According to PBEsol, orthorhombic HfSi (Cmmm) has a formation energy from the elements of -0.54 eV per atom. In experiments on HfSi (Pnma), the formation enthalpy is -142 kJ/mol (298 K).
At the PET-OMAD-S (machine-learned potential) level, rhombohedral WVCP (R3m) shows a bulk modulus of 228 GPa.
According to PBEsol, hexagonal CrTa<sub>2</sub>N<sub>3</sub> (P-62m) has an electronic DOS in a window of about ±0.2 eV centered on the Fermi energy of 0.312 states/eV per atom, a spin polarization near E<sub>F</sub> of 60.85 % and a maximum local spin moment of 1.616 μ_B.
At the PBE level, rhombohedral VZrC<sub>2</sub> (R-3m) shows a mass density of 6.308 g/cm3, an average distance from each atom to its closest neighbor of 2.185 Å, a lattice parameter a of 3.145 Å, a length of lattice vector c of 15.33 Å and an average of the 6 shortest interatomic distances from the Zr site of 2.296 Å.
According to PET-OMat-S (machine-learned potential), monoclinic Pb<sub>4</sub>SnSSe<sub>4</sub> (C2/m) (remark: without LO-TO splitting) has a highest optical phonon frequency at Γ of 170 1/cm.
According to PBE, cubic SnSrO<sub>3</sub> (uniaxial [001] strain of -1%) has a strain energy per atom of 1.175 meV per atom and a σ (uniaxial, tension positive) of -2.557 GPa.
At the PBEsol level, B1 CsCl (pressurized to 3 GPa) shows a lattice parameter a of 6.587 Å, a mass density of 3.914 g/cm3, an average distance from each atom to its closest neighbor of 3.293 Å, a shortest Cl–neighbor distance in the first coordination shell of 3.293 Å, a maximum first-shell Cl–neighbour separation r<sub>max</sub> of 3.293 Å and a relative volume change of -13.04 %. Experimentally, CsCl (B1, Fm-3m) at ambient pressure has a = 7.094 Å (high-temperature form, above 470 C). Experimentally, CsCl (halite type, Fm-3m) at ambient pressure has a density of 3.23 g/cm³ (high-temperature phase).
At the PBEsol level, hexagonal ZnTe (P6<sub>3</sub>/mmc) (remark: doubtful: it includes the strain energy of another functional's geometry) shows an energy relative to zinc blende of 259.8 meV per atom.